{"formula": "ReIr", "sg": "P-6m2, #187", "xc": "DFT (r2SCAN)", "states at Fermi level with spin-orbit coupling [per eV per atom]": 0.63}
{"formula": "Ti4C2BiS", "sg": "P-6m2", "xc": "DFT (r2SCAN)", "width of hyperbolic range [eV]": 0.00, "mean interband ε2 from 800 to 2500 nm": 34}
{"formula": "Ag3SbTe3", "sg": "R-3, #148", "xc": "r2SCAN+rVV10", "calculated least direct gap with spin-orbit coupling [eV]": 0.82}
{"formula": "CoNiGe4", "sg": "R-3m, #166", "xc": "DFT (r2SCAN)", "elastic constant (C11) [GPa]": 194, "elastic constant (C12) [GPa]": 101, "elastic constant (C13) [GPa]": 95.7, "elastic constant (C33) [GPa]": 202, "elastic constant (C44) [GPa]": 44.1, "elastic constant (C14) [GPa]": -5.4}
{"formula": "BaAu4Ge3", "sg": "P4/mmm, #123", "xc": "DFT (r2SCAN)", "interband ε2 (3 eV)": 12, "interband ε2 (5 eV)": 6.0}
{"formula": "C13H16N4O7", "sg": "P-1, #2", "xc": "r2SCAN+rVV10", "electrons per atom (filled shells, C 2p)": 2.5, "band centre from the valence band top (filled shells, C 2p) [eV]": -5.36, "electrons per atom (filled shells, H 1s)": 0.6, "band centre from the valence band top (filled shells, H 1s) [eV]": -6.08, "electrons per atom (filled shells, O 2p)": 4.6, "band centre from the valence band top (filled shells, O 2p) [eV]": -3.72}
{"formula": "Sc5Ga2Ge", "sg": "I4/mcm, #140", "xc": "DFT (r2SCAN)", "electrons outside the atoms per formula unit": 0.25}
{"formula": "Ag6RhF8", "sg": "R-3m, #166", "xc": "DFT (r2SCAN)", "plasma frequency [eV]": 1.69, "rms Fermi velocity [×10⁵ m/s]": 2.76, "resistivity times mean free path [×10⁻¹⁶ Ω m²]": 49.1, "lowest plasma frequency [eV]": 1.41, "highest plasma frequency [eV]": 1.81, "resistivity times mean free path along best axis [×10⁻¹⁶ Ω m²]": 43.0}